r2SCAN+rVV10 gives the etch step (*N)(*O)2Si(NH2) + HF(g) → (*O)2SiF(NH2) + *NH (HF breaking the Si-N back bond) on NH2/OH/NH-terminated a-Si2N2O (1.7, 3.4 and 3.4 groups/nm², respectively) (Si site, starting coordination 2 O (1.63, 1.64 Å) + 2 N (1.71, 1.72 Å), rupture of the 1.72 Å bond, lateral cell area 1.18 nm²) (remark: one patch of a glass that a learned potential made; one site of one small amorphous model; the surface is metastable, as it has a lower form) a charge q on the reacting Si at the TS geometry by Hirshfeld partitioning of 0.51 e, a charge q on the reacting F at the TS geometry by Hirshfeld partitioning of -0.21 e and a charge q on the reacting H at the TS geometry by Hirshfeld partitioning of 0.09 e.